* SnNi₂Au (space group Fm3̄m): r2SCAN+rVV10 density of states within about 0.2 eV of the Fermi energy 0.491 states/eV per atom, mean Fermi speed 7.161 10⁵ m/s
* AlCu₂Ru (space group P4/mmm): DFT (LDA) density of states within about 0.2 eV of the Fermi energy 0.685 states/eV per atom, mean Fermi speed 3.203 10⁵ m/s
* CoFeB (space group Ima2): DFT (LDA) (remark: doubtful) density of states within about 0.2 eV of the Fermi energy 0.807 states/eV per atom
* NiCo₃Si₄ (space group R3), at the lattice parameters of Co₃PdSi₄: DFT-PBE density of states within about 0.2 eV of the Fermi energy 0.421 states/eV per atom
* TaGe₂ (space group P6₂22): r2SCAN+rVV10 density of states within about 0.2 eV of the Fermi energy 0.354 states/eV per atom
* V₂CGe (space group P6₃/mmc): DFT-PBEsol density of states within about 0.2 eV of the Fermi energy 0.668 states/eV per atom
* AgSbTe2 (space group R-3m): DFT-PBE density of states within about 0.2 eV of the Fermi energy 0.262 states/eV per atom, mean Fermi speed 7.013 10⁵ m/s
* Ni₃Nb (space group Pm3̄m), under 7.5 GPa pressure: DFT-PBE density of states within about 0.2 eV of the Fermi energy 1.559 states/eV per atom, mean Fermi speed 1.628 10⁵ m/s, DOS spin polarization near E_F 41.88 %, maximum local spin moment 0.347 μB
* mackinawite (FeS), at the lattice parameters of FeSe: r2SCAN+rVV10 (remark: doubtful) density of states within about 0.2 eV of the Fermi energy 0.456 states/eV per atom, mean Fermi speed 3.444 10⁵ m/s, isotropic shear modulus μ (Hill approximation) 20.59 GPa, Hill Young's modulus E_H 48.40 GPa, single-crystal elastic constant C11 135.2 GPa, single-crystal elastic constant C12 77.29 GPa
* Al₂AsSb (space group P4̄m2): LDA (VWN) density of states within about 0.2 eV of the Fermi energy 0.377 states/eV per atom
* PtSSe (space group C2/m), uniaxially strained by -1.5% along [001]: r2SCAN+rVV10 (remark: doubtful) density of states within about 0.2 eV of the Fermi energy 0.093 states/eV per atom
* WAlN₂ (space group Imm2): DFT-PBE density of states within about 0.2 eV of the Fermi energy 0.320 states/eV per atom, mean Fermi speed 3.846 10⁵ m/s
* HgSiSb2 (space group R3m), on the lattice of PbSiSb2: optB88-vdW density of states within about 0.2 eV of the Fermi energy 0.806 states/eV per atom, mean Fermi speed 3.581 10⁵ m/s
* SnAl₂Zr (space group Pmm2): DFT-PBEsol density of states within about 0.2 eV of the Fermi energy 0.403 states/eV per atom
* MoTiSr₂S₆ (space group I4/m): LAK density of states within about 0.2 eV of the Fermi energy 0.257 states/eV per atom, DOS spin polarization near E_F 93.18 %, maximum local spin moment 1.633 μB
* Ni₂ZrHfSi₄ (space group Pm), biaxial ε_∥ = -1.5%, (001) plane: RPBE density of states within about 0.2 eV of the Fermi energy 0.253 states/eV per atom
* SnNbS₂Se₂ (space group P3m1): LDA (VWN) density of states within about 0.2 eV of the Fermi energy 0.419 states/eV per atom
* Sn₃ScGe₄ (space group Pm3̄m): DFT (LDA) (remark: doubtful) density of states within about 0.2 eV of the Fermi energy 0.595 states/eV per atom
* MoVTe4 (space group P-6m2), -1.5% biaxial strain in the (0001) plane: DFT-PBEsol (remark: doubtful) density of states within about 0.2 eV of the Fermi energy 0.267 states/eV per atom, DOS spin polarization near E_F -15.25 %
* TiW₂ZrSi₄ (space group Pmm2), biaxial ε_∥ = +0.5%, (100) plane: DFT-PBE density of states within about 0.2 eV of the Fermi energy 0.459 states/eV per atom, E(ε) − E(0) 0.762 meV/atom, average in-plane stress (tensile positive) 1.468 GPa
* Ti₂Zr₃N₅ (space group C2/m), biaxial ε_∥ = -4.5%, (100) plane: rev-vdW-DF2 density of states within about 0.2 eV of the Fermi energy 0.366 states/eV per atom
* Zn₅Sc (space group P6/mmm), at the lattice parameters of ScNi₅: DFT (LDA) density of states within about 0.2 eV of the Fermi energy 0.341 states/eV per atom
* In₂Cu₃Ni₃ (space group R3̄m): DFT-PBE density of states within about 0.2 eV of the Fermi energy 0.568 states/eV per atom
* Sn₂NiAg₅ (space group Pm), biaxial ε_∥ = +1%, (100) plane: DFT (LDA) density of states within about 0.2 eV of the Fermi energy 0.382 states/eV per atom
* ZrSe₂ (space group I4₁/amd): DFT (LDA) density of states within about 0.2 eV of the Fermi energy 0.078 states/eV per atom
* Ta2B (space group P-3m1): DFT-PBEsol density of states within about 0.2 eV of the Fermi energy 0.706 states/eV per atom, mean Fermi speed 4.020 10⁵ m/s, single-crystal elastic constant C11 418.2 GPa, single-crystal elastic constant C12 124.6 GPa, single-crystal elastic constant C13 117.0 GPa, single-crystal elastic constant C33 417.8 GPa
* NiW2 (space group Fm-3m): DFT-PBEsol density of states within about 0.2 eV of the Fermi energy 1.227 states/eV per atom
* ZnCuPCl, freestanding sheet, at the lattice parameters of MnZnPCl: DFT-PBEsol density of states within about 0.2 eV of the Fermi energy 0.914 states/eV per atom, DOS spin polarization near E_F -59.96 %, maximum local spin moment 0.226 μB
* MoNbN₂ (space group P3̄m1), under 10 GPa pressure: DFT-PBEsol density of states within about 0.2 eV of the Fermi energy 0.378 states/eV per atom, mean Fermi speed 6.324 10⁵ m/s
* Ru₅W₂Ta₃ (space group P2/m), under 16 GPa pressure: DFT-r2SCAN density of states within about 0.2 eV of the Fermi energy 0.547 states/eV per atom
* TiAl3-type Pt₃V, uniaxially strained by -1% along [110]: DFT-PBE density of states within about 0.2 eV of the Fermi energy 0.896 states/eV per atom, mean Fermi speed 3.226 10⁵ m/s, DOS spin polarization near E_F 28.81 %, maximum local spin moment 0.587 μB [measured: unstrained Pt3V (phase not stated): ordered moment = 1 μB (for V, 1.7 K, atomically ordered)]
* GaAlIn₃N₂Sb₃ (space group Cm): BLYP density of states within about 0.2 eV of the Fermi energy 0.181 states/eV per atom